| Compound | Case | Theory | Remark | Result |
|---|---|---|---|---|
| bare Cu(100) | MoCl5 adsorbed on a full inhibitor layer of (dimethylamino)trimethylsilane (bound by SiMe3(NMe2) → SiC5H14N* + ½ H2; 2.0 per nm²), less one molecule per cell,, 1.01 nm² cell | rev-vdW-DF2//r2SCAN+rVV10 | not checked against measurements | non-dissociative adsorption energy (negative if bound) -3.43 eV |
| bare W(110) | reaction Hf(NMe2)4 → C8H23HfN4* + H* (by C-H scission; Hf(NMe2)4 = tetrakis(dimethylamido)hafnium) at a full inhibitor layer of pentanenitrile (bound by BuCN → C5H8N* + ½ H2; 2.7 per nm²), less one molecule per cell,, 1.48 nm² cell, gas at 10 Pa | transition-state theory on optB88-vdW//r2SCAN+rVV10 | not checked against measurements; an unconfirmed saddle; with estimated vibrations | decadic logarithm of the reaction probability per incident molecule at 250 °C -4.7 |
| bare (10$\bar{1}$0) face of ruthenium | reaction MoO2Cl2 → MoO2Cl* + Cl* at a full inhibitor layer of aniline (bound by aniline → C6H6N* + ½ H2; 3.3 per nm²), less one molecule per cell,, surface cell area 0.92 nm², p = 10 Pa | transition-state theory on rev-vdW-DF2//r2SCAN+rVV10 | not checked against measurements; from a constrained structure, not a true saddle; its electronic state is in doubt; r2SCAN+rVV10's magnetism here may be an artefact; the product can fall back, so it assumes a further step that takes 1 s; with estimated vibrations | log10(r$_{net}$ / s⁻¹) per site at 250 °C, competing reactions neglected -4.3; log10(r$_{net}$ / s⁻¹) per site at 400 °C, competing reactions neglected -3.3; log10(r$_{net}$ / s⁻¹) per site at 550 °C, competing reactions neglected -3.8 |
| bare TiN(100) | reaction SiMe2(nOct)(NMe2) → C12H28NSi* + H* (by C-H scission, with the H going to the surface's N; SiMe2(nOct)(NMe2) = (dimethylamino)dimethyl(octyl)silane), 1.78 nm² cell | r2SCAN+rVV10 | crowded by its periodic images | d$_{TS}$(H–N) of the bond formed in the reaction 1.21 Å; d$_{TS}$(C–H) of the bond cleaved in the reaction 1.58 Å; minimum possible magnitude of the transition state's imaginary frequency 882 1/cm |
| amorphous SiO$_2$ with 4.1 OH/nm² | (ethylcyclopentadienyl)(pyrrolyl)ruthenium adsorbed on a full inhibitor layer of (dimethylamino)trimethylsilane (bound by SiMe3(NMe2) + H* → SiC3H9* + C2H7N; 2.8 per nm²), less one molecule per cell,, 1.45 nm² surface unit cell | transition-state theory on r2SCAN+rVV10 | not checked against measurements; one patch of a glass that a learned potential made; the slab has a lower form; with estimated vibrations | E$_a$(molecular desorption, 250 °C) in the Arrhenius rate law 0.62 eV; log10 of the pre-exponential for desorption of the adsorbed molecule without reaction, in s⁻¹, at 250 °C 18.0; lg(k$_{des}$/s⁻¹), molecular desorption, T = 150 °C 10.5; lg(k$_{des}$/s⁻¹), molecular desorption, T = 250 °C 11.9; lg(k$_{des}$/s⁻¹), molecular desorption, T = 350 °C 12.9 |
| amorphous HfO$_2$ with 6.7 OH/nm² | reaction O-H* + Hf(MeCp)2Me2 → O-Hf(MeCp)2Me* + CH4 (Hf(MeCp)2Me2 = dimethylbis(methylcyclopentadienyl)hafnium) at a full inhibitor layer of acetylacetone (enol) (bound by Hacac + OH* → C5H7O2* + H2O; 3.3 per nm²), surface cell area 1.19 nm², p = 10 Pa | transition-state theory on rev-vdW-DF2//r2SCAN+rVV10 | not checked against measurements; from a constrained structure, not a true saddle; one patch of a glass that a learned potential made; the final products' energy is unknown; with estimated vibrations | log10(r$_{net}$ / s⁻¹) per site at 150 °C, competing reactions neglected -40.6; log10(r$_{net}$ / s⁻¹) per site at 250 °C, competing reactions neglected -33.4; log10(r$_{net}$ / s⁻¹) per site at 350 °C, competing reactions neglected -28.6 |